Simulation summary

formula, case, theory, remark, 0 K thermochemical limit for the reaction [eV]
gas-phase ion-pair formation e⁻ + Ge(OH)(dmap) → Ge(dmap)⁺ + OH⁻ + e⁻, dmap: 1-dimethylamino-2-propoxo, PBE0-D3(BJ)//ωB97X-D3(BJ), not checked against measurements, 7.91
"dissociative electron ionisation of an isolated NbS molecule into Nb⁺, neutral S and 2 outgoing electrons", -, B2GP-PLYP-D3(BJ)//ωB97X-D3(BJ), not checked against measurements; an atom's spin-orbit lowering may be too small, 12.23
gas-phase ion-pair formation e⁻ + ZnMe(CH2tBu) → Zn(CH2tBu)⁺ + CH3⁻ + e⁻, -, ωB97M-V//ωB97X-D3(BJ), not checked against measurements, 9.82
dissociative electron capture by gaseous ScCl₂ to give ScCl⁻ and atomic chlorine, -, CCSD(T)//ωB97X-D3(BJ), not checked against measurements, 3.66
the gas-phase dissociative electron attachment e⁻ + TaHF3 → TaHF2 + F⁻, -, r²SCAN-D4//ωB97X-D3(BJ), not checked against measurements; a ground state's spin is unsure, 2.82
electron-induced dipolar dissociation of gaseous SeO₂(OH) into O⁻ and SeO(OH)⁺, -, ωB97M-V//ωB97X-D3(BJ), not checked against measurements, 10.01
the gas-phase ion-pair formation e⁻ + VO(NH2)3 → VO(NH2)2⁺ + NH2⁻ + e⁻, -, r²SCAN-D4//ωB97X-D3(BJ), not checked against measurements, 10.32
non-resonant production of the fragment ion pair La⁺ + OH⁻ by electron impact on gaseous La(OH), -, ωB97M-V//ωB97X-D3(BJ), not checked against measurements; an atom's spin-orbit lowering may be too small, 9.19